compound & symmetry & system & functional & remark & result \\
\hline
H-terminated Si(100)-(2×1) (one H per dimer atom) & - & surface Si atom (bonded to 4 Si, and to Cu of the adsorbate; 1.2 Å below the adsorbate-free surface's top heavy atom) beside the adsorbed product of the step Si-H* + Cu(hfac)2 → Si-Cu(hfac)* + Hhfac, adsorbate coverage of 0.85 per nm² & PBEsol ΔSCF on r2SCAN+rVV10 geometries & its lab check passed, but had no case like this; the product may have lower forms & binding energy E$_{b}$ of the silicon 2p3/2 level with respect to the vacuum level of the surface without adsorbates (calibrated to one measured line) 104.23 eV; Si 2p3/2 relative binding energy (substrate line set to zero) 0.24 eV \\
the gas-phase ion-pair formation e⁻ + Co(NH2)(iPr-amd) → Co(iPr-amd)⁺ + NH2⁻ + e⁻ & - & iPr-amd: N,N'-diisopropylacetamidinato & B2GP-PLYP-D3(BJ)//ωB97X-D3(BJ) & not checked against measurements & minimum energy thermochemically required for the reaction at 0 K 8.82 eV \\
surface reaction SiHF_ads → SiF_ads + H_ads on single-crystal Pt(111) & - & - & rev-vdW-DF2 & not checked against measurements & reaction energy for separately adsorbed reactants and products -0.89 eV \\
the second transition state in the aqueous cleavage of the Si-N bond of Si(NH2)2(OH)-NHSiH3 (a cluster model of silicon nitride) by acid hydrolysis with H3O⁺ & - & 1 further explicit water, etchant at 1 mol/L, associative path; at this point: 2 H transfers & ωB97M-V/SMD//B3LYP-D4 & - & Si-N Wiberg bond order (bond to the leaving group) 0.80; net atomic charge of the silicon centre from intrinsic atomic orbitals 1.79 e; charge of the departing N atom in the intrinsic atomic orbital basis -1.18 e \\
uncovered (111) face of rhodium & - & band of the C-H stretch of CH3 bonded to two Rh (the lower in wavenumber of 2 such; one mode per cell) at the reacting site after the step AlMe3 → AlMe2* + Me*, 1.0 nm² supercell & PBEsol & the product may have lower forms & d$_{avg}$ of the bonds involved in the stretching mode 1.195 Å \\
Mg-doped wurtzite ZnS with Mg on 4.17% of cation sites & - & no applied stress, one quasirandom Zn$_{46}$Mg$_{2}$S$_{48}$ supercell, single-domain homogeneous reversal by way of the h-BN-type structure & r2SCAN+rVV10 & not checked against measurements & transition-state energy for polarization switching, relative to the initial polar state 336.6 meV per formula unit; energy of the switched state referenced to the as-built state, dopants staying on the same sites 0.0 meV per formula unit \\
a single Pb adatom on Cu(110) & - & - & RPBE & the same calculation in r2SCAN+rVV10 missed its lab check on barriers & adatom migration barrier for hopping in the most favourable direction 0.175 eV; hopping diffusion barrier along the second easiest direction 0.891 eV; activation barrier for atomic exchange between the adatom and the surface layer 0.363 eV \\
aqueous oxidation of the Si-Sb bond of SiH2(OH)-SbH2 (a cluster model of antimony-doped silicon) by HO2⁻ & - & microsolvated by 3 additional H2O, c(etchant) = 1 mol/L, oxidation in multiple steps & B3LYP-D4/C-PCM & this method missed its lab check & Gibbs free energy at 25 °C of the upper point relative to the lower point (points taken from the ωB97M-V barrier) 37.0 kJ mol⁻¹ \\
monoclinic HfO$_{2}$ & P2$_{1}$/c & Nb$_{\mathrm{Hf}}$–Y$_{\mathrm{Hf}}$ center, charge -1, spin 1/2, about C1 symmetry, nucleus: Hf with 7 O at 2.04 to 2.24 Å, 3.4 Å from the atom with the most spin & r2SCAN on HSE06 geometries & - & net unpaired spin inside the atomic Voronoi polyhedron 0.007 electrons \\
gaseous ZnCl(O2CH) & - & name: chloro(formato)zinc & binary-encounter-Bethe (BEB) theory on Hartree-Fock orbitals with an ωB97M-V threshold & this method missed its lab check & total electron-impact ionization cross section at the peak 9.59 Å² \\
non-crystalline In-Zn oxide of metal composition In:Zn = 2:1 & - & In atom (bonded to 6 O at 2.14 to 2.26 Å), undefected host, quenched structure no. 6 & r2SCAN & such values missed their lab check, which had only other elements; a learned potential made the glass; the sign means little, as η is near 1 & C_Q (e²qQ/h) of ¹¹⁵In 173 MHz; quadrupolar asymmetry 0.91 \\
B-O bond-breaking reaction of water with the borosilicate glass model B(OH)$_{2}$-OSi(OH)$_{3}$ in aqueous solution & - & associative mechanism, in pure water, 4 extra water molecules treated explicitly & LC-ωPBE-D3(BJ)/SMD//B3LYP-D4 & this method missed its lab check; the change with temperature is unreliable & log10 of the Eyring rate constant per bond (s⁻¹) in pure water at 80 °C 3.4; log10 of the Eyring rate constant per bond (s⁻¹) in pure water at 160 °C 3.2 \\